Simulation summary

Crystal & Space group & Functional & Result \\
\hline
Bi4Se4I3Cl & Pm & DFT (r2SCAN) & mean distance from I to its 2 nearest neighbours 3.226 Å; mean distance from Cl to its 2 nearest neighbours 2.912 Å \\
Rb$_{4}$O$_{8}$I$_{3}$Cl & Imm2, #44 & hybrid DFT (HSE06) & mean distance from I to its 2 nearest neighbours 1.859 Å \\
Br4ICl3 & Imm2 & r2SCAN+D3(BJ) & mean distance from I to its 2 nearest neighbours 2.582 Å \\
Bi$_{4}$Se$_{4}$ICl$_{3}$ & Pm, #6 & DFT (r2SCAN) & mean distance from I to its 2 nearest neighbours 3.227 Å; mean distance from Cl to its 2 nearest neighbours 2.927 Å \\